First-principles data

Na2YbCdSb2 (space group Pmc21), electrons by r2SCAN + SOC (remark: The undoped crystal's own electrons and holes change the coefficient by 10 μV/K or more up to 10²⁰ per cm³ at 300 K, up to 10²⁰ at 600 K and up to 10²¹ at 900 K, and the second set's often at heavier doping and lower temperature too. Those values hang on the overlap, and on giving electrons and holes the same relaxation time. r2SCAN can close a real gap. HSE06 gives these bands a gap of 0.68 eV) -> thermopower at 600 K for a doping level of 1e+18 cm⁻³ -116 μV/K, thermopower at 600 K for a doping level of 1e+19 cm⁻³ -116 μV/K, thermopower at 600 K for a doping level of 1e+20 cm⁻³ -113 μV/K, thermopower at 600 K for a doping level of 1e+21 cm⁻³ -80 μV/K
rhombohedral SrTi(BO3)2 (space group R-3, #148), hole transport by r2SCAN + SOC -> thermopower at 600 K for a doping level of 1e+18 cm⁻³ 813 μV/K, thermopower at 600 K for a doping level of 1e+19 cm⁻³ 614 μV/K, thermopower at 600 K for a doping level of 1e+20 cm⁻³ 417 μV/K, thermopower at 600 K for a doping level of 1e+21 cm⁻³ 223 μV/K
scheelite-type SmAsO4, n-type carriers by r2SCAN + SOC -> thermopower at 600 K for a doping level of 1e+18 cm⁻³ -641 μV/K, thermopower at 600 K for a doping level of 1e+19 cm⁻³ -447 μV/K, thermopower at 600 K for a doping level of 1e+20 cm⁻³ -278 μV/K, thermopower at 600 K for a doping level of 1e+21 cm⁻³ -142 μV/K
monoclinic InTa(PO4)2 (space group C2/m, #12), hole transport by r2SCAN + SOC -> thermopower at 600 K for a doping level of 1e+18 cm⁻³ 788 μV/K, thermopower at 600 K for a doping level of 1e+19 cm⁻³ 590 μV/K, thermopower at 600 K for a doping level of 1e+20 cm⁻³ 391 μV/K, thermopower at 600 K for a doping level of 1e+21 cm⁻³ 192 μV/K
Sr6YSc(BO3)6 (space group R-3), electrons by HSE06 + SOC -> thermopower at 600 K for a doping level of 1e+18 cm⁻³ -674 μV/K, thermopower at 600 K for a doping level of 1e+19 cm⁻³ -477 μV/K, thermopower at 600 K for a doping level of 1e+20 cm⁻³ -290 μV/K, thermopower at 600 K for a doping level of 1e+21 cm⁻³ -136 μV/K
Ba2Pb (space group Pnma), holes by r2SCAN + SOC (remark: The undoped crystal's own electrons and holes change the coefficient by 10 μV/K or more up to 10¹⁸ per cm³ at 300 K, up to 10¹⁹ at 600 K and up to 10²⁰ at 900 K, and the second set's often at heavier doping and lower temperature too. Those values, of which some even have their sign reversed, hang on the gap, and on giving electrons and holes the same relaxation time. r2SCAN usually makes a gap too narrow. HSE06 gives these bands a gap of 0.28 eV) -> thermopower at 600 K for a doping level of 1e+18 cm⁻³ -44 μV/K, thermopower at 600 K for a doping level of 1e+19 cm⁻³ 119 μV/K, thermopower at 600 K for a doping level of 1e+20 cm⁻³ 180 μV/K, thermopower at 600 K for a doping level of 1e+21 cm⁻³ 74 μV/K
cubic double perovskite Rb2KBiF6, hole transport by HSE06 + SOC -> thermopower at 600 K for a doping level of 1e+18 cm⁻³ 772 μV/K, thermopower at 600 K for a doping level of 1e+19 cm⁻³ 573 μV/K, thermopower at 600 K for a doping level of 1e+20 cm⁻³ 375 μV/K, thermopower at 600 K for a doping level of 1e+21 cm⁻³ 174 μV/K
tetragonal Ca4GeP4 (space group P4_2/nmc, #137), n-type carriers by r2SCAN + SOC (remark: The undoped crystal's own electrons and holes change the coefficient by 10 μV/K or more up to 10¹⁸ per cm³ at 600 K and up to 10¹⁹ at 900 K, and the second set's often at heavier doping and lower temperature too. Those values hang on the gap, and on giving electrons and holes the same relaxation time. r2SCAN usually makes a gap too narrow. HSE06 gives these bands a gap of 0.79 eV) -> thermopower at 600 K for a doping level of 1e+18 cm⁻³ -241 μV/K, thermopower at 600 K for a doping level of 1e+19 cm⁻³ -299 μV/K, thermopower at 600 K for a doping level of 1e+20 cm⁻³ -131 μV/K
tetragonal Ca5As3F (space group I4/mcm, #140), hole transport by r2SCAN + SOC -> thermopower at 600 K for a doping level of 1e+18 cm⁻³ 538 μV/K, thermopower at 600 K for a doping level of 1e+19 cm⁻³ 344 μV/K, thermopower at 600 K for a doping level of 1e+20 cm⁻³ 181 μV/K, thermopower at 600 K for a doping level of 1e+21 cm⁻³ 67 μV/K
monoclinic CaTa2O3(PO4)2 (space group C2/c, #15), hole transport by r2SCAN + SOC -> thermopower at 600 K for a doping level of 1e+18 cm⁻³ 744 μV/K, thermopower at 600 K for a doping level of 1e+19 cm⁻³ 546 μV/K, thermopower at 600 K for a doping level of 1e+20 cm⁻³ 349 μV/K, thermopower at 600 K for a doping level of 1e+21 cm⁻³ 163 μV/K
tetragonal Ga2GeSe (space group I-42d, #122), n-type carriers by r2SCAN + SOC -> thermopower at 600 K for a doping level of 1e+18 cm⁻³ -233 μV/K, thermopower at 600 K for a doping level of 1e+19 cm⁻³ -106 μV/K, thermopower at 600 K for a doping level of 1e+20 cm⁻³ -124 μV/K
monoclinic BaPd(PO4)2 (space group C2/m, #12), hole transport by HSE06 + SOC -> thermopower at 600 K for a doping level of 1e+18 cm⁻³ 754 μV/K, thermopower at 600 K for a doping level of 1e+19 cm⁻³ 555 μV/K, thermopower at 600 K for a doping level of 1e+20 cm⁻³ 356 μV/K, thermopower at 600 K for a doping level of 1e+21 cm⁻³ 155 μV/K
orthorhombic YBi3V4O16 (space group C222, #21), n-type carriers by HSE06 + SOC -> thermopower at 600 K for a doping level of 1e+18 cm⁻³ -733 μV/K, thermopower at 600 K for a doping level of 1e+19 cm⁻³ -534 μV/K, thermopower at 600 K for a doping level of 1e+20 cm⁻³ -336 μV/K, thermopower at 600 K for a doping level of 1e+21 cm⁻³ -138 μV/K
tetragonal Ca2GeSiN4 (space group I-4, #82), hole transport by HSE06 + SOC -> thermopower at 600 K for a doping level of 1e+18 cm⁻³ 794 μV/K, thermopower at 600 K for a doping level of 1e+19 cm⁻³ 596 μV/K, thermopower at 600 K for a doping level of 1e+20 cm⁻³ 399 μV/K, thermopower at 600 K for a doping level of 1e+21 cm⁻³ 214 μV/K
trigonal CaAl12Si4O27 (space group P-3, #147), n-type carriers by HSE06 + SOC -> thermopower at 600 K for a doping level of 1e+18 cm⁻³ -477 μV/K, thermopower at 600 K for a doping level of 1e+19 cm⁻³ -283 μV/K, thermopower at 600 K for a doping level of 1e+20 cm⁻³ -117 μV/K
tetragonal WO3 (space group P4/nmm, #129), hole transport by r2SCAN + SOC (remark: The undoped crystal's own electrons and holes change the coefficient by 10 μV/K or more up to 10¹⁸ per cm³ at 600 K and up to 10¹⁹ at 900 K, and the second set's often at heavier doping and lower temperature too. Those values, of which some even have their sign reversed, hang on the gap, and on giving electrons and holes the same relaxation time. r2SCAN usually makes a gap too narrow. HSE06 gives these bands a gap of 1.70 eV) -> thermopower at 600 K for a doping level of 1e+18 cm⁻³ 708 μV/K, thermopower at 600 K for a doping level of 1e+19 cm⁻³ 522 μV/K, thermopower at 600 K for a doping level of 1e+20 cm⁻³ 324 μV/K, thermopower at 600 K for a doping level of 1e+21 cm⁻³ 130 μV/K